Within transition-state theory on rev-vdW-DF2//r²SCAN+rVV10, the reaction MoCl5 → MoCl4* + Cl* at a full inhibitor layer of benzaldehyde (bound by benzaldehyde → C7H5O* + ½ H2; 2.0 per nm²) on clean molybdenum (110) surface (at a gas pressure of 10 Pa, in a 1.54 nm² simulation cell) (remark: not checked against measurements; an upper limit; other bonds change too; the inhibitors move aside, over an unknown barrier; with estimated vibrations) is found to have a log10 of the net rate per site in s⁻¹, ignoring competing reactions (250 °C) of 4.1, a log10 of the net rate per site in s⁻¹, ignoring competing reactions (400 °C) of 4.1 and a log10 of the net rate per site in s⁻¹, ignoring competing reactions (550 °C) of 4.0.
Within r²SCAN on r²SCAN+rVV10 geometries, a surface Ni atom (bonded to H, 6 Al and 4 Ni; 0.2 Å below the adsorbate-free surface's top heavy atom; one of 2 alike) beside reacted HI (split into I (on Al and Ni) and H (on Ni)) on bare, unpassivated (110) NiAl (adsorbed at an areal density of 1.08/nm²) (remark: other products may be lower) is found to have a Bader charge of Ni (ground state) of -1.47 e and a Bader charge of Ni (with the core hole, counting its charge) of -0.69 e.